DFT results

one Ru atom on free-standing monolayer 1T-SnS2 with two S vacancies, one in each face and as close as they can be, where it lands by r2SCAN+rVV10 (remark: this method missed its lab check) -> atom-to-midplane distance of the sheet 1.00 Å
single Sr atom on freestanding pristine monolayer 1H-TaS₂, where the adatom comes to rest by rev-vdW-DF2 (remark: the same calculation in r2SCAN+rVV10 missed its lab check) -> atom-to-midplane distance of the sheet 3.40 Å
single Cs atom on freestanding pristine monolayer 1H-NbS₂, where the adatom comes to rest by rev-vdW-DF2 (remark: the same calculation in r2SCAN+rVV10 missed its lab check) -> atom-to-midplane distance of the sheet 4.27 Å
Ta single atom on free-standing 1L h-BN with a four-atom vacancy cluster (one N plus three neighbours) whose 6 rim atoms are substituted by O, at the saddle point for penetration through the sheet by r2SCAN+rVV10 -> atom-to-midplane distance of the sheet 0.08 Å, Bader charge of Ta 0.44 e, Hirshfeld moment on Ta 2.66 μ_B, M_tot 3 μ_B, shortest Ta-O distance 2.20 Å, energy penalty for distorting the sheet 0.19 eV
single Pt atom on free-standing monolayer 1H-WSe₂ with a V_WSe6 vacancy complex (one W and its six Se neighbours missing), where the adatom comes to rest by r2SCAN+rVV10 (remark: this method missed its lab check) -> atom-to-midplane distance of the sheet 0.01 Å
K single atom on suspended monolayer h-BN containing a four-atom vacancy cluster (B + 3 nearest neighbours), where the adatom comes to rest by r2SCAN+rVV10 (remark: this method missed its lab check) -> atom-to-midplane distance of the sheet 1.97 Å
single titanium atom on free-standing graphene with a four-atom vacancy centred on one C with its three neighbours, its 6 edge atoms each bonded to one H, at the saddle point for penetration through the sheet by r2SCAN+rVV10 -> atom-to-midplane distance of the sheet 0.01 Å, Bader charge of Ti 1.26 e, Hirshfeld moment on Ti 1.76 μ_B, M_tot 2 μ_B, shortest Ti-H distance 2.06 Å, shortest Ti-C distance 2.17 Å
lone Ta atom on a substrate-free pristine GaS single layer, at the saddle point for penetration through the sheet by r2SCAN+rVV10 -> atom-to-midplane distance of the sheet 1.28 Å, Bader charge of Ta 1.13 e, Hirshfeld moment on Ta 0.57 μ_B, M_tot 1 μ_B, shortest Ta-S distance 2.35 Å, shortest Ta-Ga distance 2.35 Å
one V atom on a free-standing octahedral (1T) PtSe₂ monolayer missing one Se atom from the upper face and a nearest Se atom from the lower face, where the adatom comes to rest by r2SCAN+rVV10 (remark: this method missed its lab check) -> atom-to-midplane distance of the sheet 1.08 Å
single Ir atom on freestanding pristine monolayer 1H-WS₂, where the adatom comes to rest by r2SCAN+rVV10 (remark: this method missed its lab check) -> atom-to-midplane distance of the sheet 2.66 Å
single Mg atom on freestanding pristine monolayer 1H-TaS₂, where the adatom comes to rest by rev-vdW-DF2 (remark: the same calculation in r2SCAN+rVV10 missed its lab check) -> atom-to-midplane distance of the sheet 2.84 Å
Y single atom on pristine 1T-phase PtSe₂ monolayer, free-standing, at the preferred binding site by r2SCAN+rVV10 -> atom-to-midplane distance of the sheet 0.69 Å, Bader charge of Y 1.91 e, Hirshfeld moment on Y 0.01 μ_B, M_tot 1 μ_B, shortest Y-Pt distance 2.60 Å, shortest Y-Se distance 2.72 Å
single W atom on freestanding pristine monolayer 1H-MoTe₂, where the adatom comes to rest by r2SCAN+rVV10 (remark: this method missed its lab check) -> atom-to-midplane distance of the sheet 3.40 Å
one Sc atom on free-standing monolayer 1H-TaS2 with one Ta vacancy, where it lands by rev-vdW-DF2 (remark: the same calculation in r2SCAN+rVV10 missed its lab check) -> atom-to-midplane distance of the sheet 0.00 Å
single Pd atom on freestanding pristine monolayer 1H-MoS₂, at the saddle point for penetration through the sheet by r2SCAN+rVV10 (remark: the top is a crossing of two electronic states) -> atom-to-midplane distance of the sheet 0.30 Å, Bader charge of Pd 0.08 e, Hirshfeld moment on Pd 0.37 μ_B, M_tot 2 μ_B, shortest Pd-S distance 2.28 Å, shortest Pd-Mo distance 2.40 Å
single Pd atom on suspended pristine single-layer 1H-WSe₂, 6% biaxial tension applied, at the saddle point for penetration through the sheet by r2SCAN+rVV10 -> atom-to-midplane distance of the sheet 0.87 Å, Bader charge of Pd -0.17 e, Hirshfeld moment on Pd 0.04 μ_B, M_tot 2 μ_B, shortest Pd-Se distance 2.42 Å, shortest Pd-W distance 2.51 Å